Simulation summary

Within HISS, the V<sub>N</sub>-H<sub>i</sub> associate in beta-trisilicon tetranitride (N sublattice position coordinated by 3 Si atoms, mean separation 1.74 Å, total spin magnetization 0 μB (charge state 0), 1 μB (charge state -1), metastable state of the 0 defect) (remark: one charge is never the lowest (negative U)) is found to have a ΔQ in the one-dimensional configuration coordinate diagram (0/-1) of 2.57 amu^½ Å and a max. atomic displacement, 0/-1 of 0.65 Å.

Within DFT-r2SCAN, an In atom (with a share of the trapped electrons; neighbours O at 2.14, 2.15, 2.15 and 2.21 Å; nearest metal In at 2.73 Å; 2.3 Å from the defect) at an O vacancy holding one H (charge -1; as H on metal; the missing O was bonded to 3 In; nearest metals In at 1.7 Å, In at 2.3 Å, In at 2.5 Å, In at 3.0 Å and In at 3.0 Å) in a-In-Zn-O (cation ratio In:Zn = 2:1) (remark: such values missed their lab check, which had only other elements; a learned potential made the glass; the structure isn't a minimum in HSE06; it may ionize in a larger cell; metals trap two of the electrons, and in HSE06 such forms are almost never as stable as charge +1) is found to have a C_Q (e²qQ/h) of ¹¹⁵In of -233 MHz and a quadrupolar asymmetry parameter η<sub>Q</sub> of 0.40.

Within r2SCAN+rVV10, a free-standing (010) film of 6 cation layers cut from polar orthorhombic (Pca21) ZrO2 (polar axis c, with 1 × (O added as a peroxide) on each face per 27 Å² cell) (remark: not checked against measurements; the bare film is only metastable) is found to have a chemisorption energy per O from O<sub>2</sub> as a peroxo species on the bare film (negative when favoured) of 0.035 eV and a change in ionization potential relative to the bare film (from the bulk VBM, averaged over both surfaces) of 0.03 eV.

Within optB88-vdW//rev-vdW-DF2, 1,3-cyclohexadiene adsorbed on Mo(110) precovered with 2.7 CH<sub>2</sub>CHCH<sub>2</sub> per nm² (1.12 nm² cell, chd: 1,3-cyclohexadiene) (remark: the same calculation in rev-vdW-DF2 missed its lab check on clean surfaces) is found to have an E<sub>ad</sub> (negative = bound) of -1.79 eV and a shift in adsorption energy vs. the clean surface (positive if weaker) of 0.66 eV.

A Ga atom (bonded to 5 O; 3.74 Å from the defect) at an O vacancy (charge 0; the missing O was bonded to 1 In, 1 Ga and 1 Zn; nearest metals Ga at 1.5 Å, In at 1.6 Å, Zn at 2.2 Å, Ga at 3.3 Å and Ga at 3.6 Å) in amorphous In-Ga-Zn-O (In:Ga:Zn = 1:4:1) was studied in DFT-r2SCAN (remark: not checked against measurements; a learned potential made the glass; with the core hole its sign may differ), where its initial-state contribution to the Ga 1s binding energy shift from the average over Ga atoms in the defect-free film equals -0.10 eV and its Ga 1s binding energy shift in the initial-state approximation, relative to the same atom without the defect equals 0.15 eV.

Within PBEsol on r2SCAN geometries, the recoil ejection of SiO2 from the surface of Si<sub>0.5</sub>Ge<sub>0.5</sub>(100) (2×1), H-capped on every dimer atom, with 3.3 nm⁻² of extra O added (Si at z<sub>top</sub> − 2.69 Å (z<sub>top</sub> = highest atom), SiO<sub>2</sub> kicked as one unit along the outward normal with its shared ligands, bonded to the surface via 1 Si-Ge, 1 Si-O and 2 O-Si, A = 1.22 nm², T = 0 K) (remark: not checked against measurements) is found to have a rigid separation energy of neutral SiO<sub>2</sub> from the surface (no atoms relaxed) of 12.77 eV.

Within DFT-r2SCAN, C trapped at a vacancy of N in V2N (P-31m) (the lowest of the inequivalent N sites, C next to 6 V) is found to have a Bader charge on C of -1.85 e and a V<sub>Bader</sub>(C) of 10.5 Å³.

dissociation of adsorbed cyclo[CH(SiH<sub>2</sub>)CHCHCHCH] into adsorbed cyclo[CH(SiH)CHCHCHCH] and adsorbed H on the Si/Ti-terminated C54-TiSi<sub>2</sub>(131) slab (axis convention a < b < c) was studied in harmonic transition-state theory on optB88-vdW//rev-vdW-DF2 (remark: the same calculation in rev-vdW-DF2 missed its lab check on barriers), where its log10 of the site-normalized backward rate constant in s⁻¹ at unit coverages, 300 °C equals 6.3.

Within RPBE, an ordered alloy with Al on 1 of 16 Cu sites in Cu (Fm-3m) (neutral Cu15Al cell of symmetry Im-3m, in tension along [110], other stresses relaxed) is found to have a true axial stress σ<sub>t</sub> under 8.8% tensile strain of 4.07 GPa and a true axial stress σ<sub>t</sub> under 10% tensile strain of 3.58 GPa.

Within r2SCAN on HSE06 geometries, the N<sub>O</sub>-Sr<sub>Hf</sub> associate in polar orthorhombic hafnium dioxide (Pca2<sub>1</sub>, orthorhombic) (charge 0, spin 1/2, on the O site with 3 Hf at a mean 2.10 Å, about C1 symmetry, nucleus: O with 1 N at 1.38 Å and 4 Hf at 2.25 to 2.66 Å, 1.38 Å from the atom with the most spin) (remark: the electron may be partly the host's own; in a test radical the isotropic part was over 25% off the all-electron value) is found to have a ¹⁷O isotropic hyperfine coupling constant of -25.4 MHz and a ¹⁷O dipolar hyperfine coupling T (A∥ = a<sub>iso</sub> + 2T) of -25.6 MHz.

An In atom (bonded to 6 O and 1 H; to 7 O without the defect; 2.06 Å from the defect) at an O vacancy holding two H (charge 0; as two H on metals; the missing O was bonded to 3 In and 1 Zn; nearest metals In at 2.2 Å, Zn at 2.2 Å, In at 2.3 Å, In at 2.5 Å and Ga at 3.2 Å) in amorphous In-Ga-Zn-O (In:Ga:Zn = 4:1:1) was studied in DFT-r2SCAN (remark: not checked against measurements; a learned potential made the glass; with the core hole its sign may differ), where its initial-state contribution to the In 1s binding energy shift from the average over In atoms in the defect-free film equals 0.10 eV and its In 1s binding energy shift in the initial-state approximation, relative to the same atom without the defect equals 0.06 eV.

Al(CH3)2Cl adsorbed on Al-terminated RuAl(100) precovered with 1.9 dmbd per nm² (1.61 nm² cell, dmbd: 2,3-dimethylbutadiene) was studied in rev-vdW-DF2, where its d<sub>min</sub>(Al_ads-Al_surf) equals 2.57 Å, its nearest surface Ru distance from adsorbate Al equals 2.59 Å, its nearest surface Al distance from adsorbate C equals 2.21 Å, its nearest surface Al distance from adsorbate Cl equals 2.40 Å, its longest Al-C bond length in the adsorbate equals 2.19 Å and its Al–Cl bond length in the adsorbate equals 2.38 Å.